With r2SCAN+D4, we obtain for CuF3 (space group C2/m) a calculated energy gap of 1.64 eV. Calculations on AgGa7 (space group Fm-3m) with r2SCAN (remark: doubtful) yield a density of electronic states g(E) within roughly 0.4 eV on either side of the Fermi level of 0.359 states/eV per atom. With PBEsol, we obtain for the (100) surface of USbS (space group P4/nmm) (10.0 Å film) a mean NN distance of 2.753 Å, a z_max − z_min of the slab's atomic positions of 8.695 Å and a shortest nearest-neighbor distance of 2.575 Å. Calculations on Se substituting for Br in Cs2GeCl5Br (space group I4mm) (1 in 4) with PBEsol yield a total magnetic moment per cell of 1 Bohr magnetons and a maximum spin magnetic moment on a single atom of 0.504 Bohr magnetons. Calculations on La3GaSi(010) (space group P21/m) (9.7 Å thick layer) with PBEsol yield an E_vac − E_F of 3.16 eV. With HSE06, we obtain for neutral antisite cobalt on the indium sublattice (CoIn) in CoNiInSb (space group Pmma) (32-atom simulation cell, with respect to the elemental phases) (remark: doubtful: it includes the strain energy of another functional's geometry) a formation energy E_f of 0.61 eV. With r2SCAN, we obtain for the (11-20) surface of Rb2RhF6 (space group P-3m1) (5.9 Å film) a valence band maximum below the vacuum level of 6.01 eV. Calculations on MgZn2SSe2 (space group Cm) with r2SCAN50 yield a calculated widest band gap in the vicinity of the Fermi level of 5.514 eV and a calculated energy of the lowest unoccupied state relative to the highest occupied state of 5.514 eV. Calculations on Ir2Ni3Cu3Al8 (space group P4mm) with optB88-vdW yield a density of electronic states g(E) within roughly 0.4 eV on either side of the Fermi level of 0.335 states/eV per atom. Calculations on a neutral bromine interstitial (Br_{i}) in ZrSe2Br2 (space group P-1) (30-atom simulation cell) with optB88-vdW yield a total magnetic moment per cell of 1 Bohr magnetons and a maximum spin magnetic moment on a single atom of 0.286 Bohr magnetons. Calculations on a substitutional tellurium impurity at the sulfur site (TeS) (site 2 of 2) in Y8C3NS4 (space group R-3m) (1 in every 8 substituted) with rVV10 (remark: doubtful: it includes the strain energy of another functional's geometry) yield a substitutional energy of 2.81 eV. With r2SCAN, we obtain for ScPd6Sn2(10-10) (space group P-62m) (12.9 Å thick layer) a surface energy γ of 1.22 J/m2. With HSE06, we obtain for ordered CoGa0.5Al0.5(110) (space group Fm-3m) (8.0 Å thick layer) a calculated energy gap of 0.00 eV. With r2SCAN+rVV10, we obtain for a substitutional cobalt impurity at the nickel site (CoNi) (4-fold site) in Ca2Ni3GaSi4 (space group C222) (1 in every 9 substituted) a density of electronic states g(E) within roughly 0.4 eV on either side of the Fermi level of 0.415 states/eV per atom. Calculations on neutral antisite magnesium on the tin sublattice (MgSn) in MgGa2SnN4 (space group Pm) (32-atom simulation cell) with AM05 (remark: doubtful: the moment doesn't fit the electron count, so bands are partly filled on this k-mesh) yield a total magnetic moment per cell of 1.885 Bohr magnetons and a maximum spin magnetic moment on a single atom of 0.485 Bohr magnetons. With LDA, we obtain for a (0001) surface slab of La2Pt6Zn (thickness t ≈ 12 Å (ordered-cell indices)) a density of electronic states g(E) within roughly 0.2 eV on either side of the Fermi level of 0.263 states/eV per atom.